At the r2SCAN+U ΔSCF, scaled to measurement level, NaSr₄B₃N₆ (space group Im3̄m) shows an estimated energy of the first Ce³⁺ 4f–5d absorption band of 2.73 eV.